DFT results

TiTaNbN3 (space group #25), +1% uniaxial deformation along [001] | PET-MAD-S 1.6 (machine-learned potential) | energy relative to the unstrained cell: 1.620 meV/atom | uniaxial stress, positive in tension: 4.978 GPa
cubic perovskite cesium lead bromide, strained +1.5% in shear between [001] and [110] | PET-OMat-S (machine-learned potential) | energy relative to the unstrained cell: 0.129 meV/atom | shear stress: 0.060 GPa
tungsten diphosphide (space group #36), (100) in-plane biaxial strain of -0.5% | CHGNet 0.3.0 (machine-learned potential) | energy relative to the unstrained cell: 0.347 meV/atom | mean in-plane stress, positive in tension: -0.740 GPa
lanthanum yttrium oxide (space group #156), (0001) in-plane biaxial strain of +1.2% | DFT (PBE) | energy relative to the unstrained cell: 3.134 meV/atom | mean in-plane stress, positive in tension: 2.840 GPa
ceria (CeO2) (space group Fm-3m), +1% biaxial strain in the (001) plane | PBE+D3 | energy relative to the unstrained cell: 2.948 meV/atom | mean in-plane stress, positive in tension: 3.707 GPa
Ti2IrPdSi4 (space group Pm), +1.5% uniaxial strain along [010], other dimensions held | PET-OMat-S (machine-learned potential) | energy relative to the unstrained cell: 2.484 meV/atom | uniaxial stress, positive in tension: 3.449 GPa
GaAl3B2P6 (space group Cm), -4.5% biaxial strain in the (100) plane | PET-MAD-S 1.6 (machine-learned potential) | energy relative to the unstrained cell: 46.48 meV/atom | mean in-plane stress, positive in tension: -10.03 GPa
Hf3Zr2TiN6 (space group C2/m), +3.6% uniaxial strain along [001] | PET-OMAD-S (machine-learned potential) | energy relative to the unstrained cell: 13.85 meV/atom | uniaxial stress, positive in tension: 10.77 GPa
ordered HgS0.25Se0.75 (space group #156), (0001) in-plane biaxial strain of -2.4% | AM05 | energy relative to the unstrained cell: 10.09 meV/atom | mean in-plane stress, positive in tension: -2.368 GPa
cadmium telluride, -0.5% uniaxial deformation along [111] | PBE+D3(BJ) | energy relative to the unstrained cell: 0.124 meV/atom | uniaxial stress, positive in tension: -0.230 GPa
Fe6CoPt (space group #123), (001) biaxial strain, ε∥ = +3%, ε⊥ = 0 | DFT (PBEsol) (remark: doubtful) | energy relative to the unstrained cell: 27.11 meV/atom
Co3NiSi8 (space group #47), +1.5% uniaxial deformation along [100] | PET-OMat-S (machine-learned potential) | energy relative to the unstrained cell: 1.517 meV/atom | uniaxial stress, positive in tension: 2.515 GPa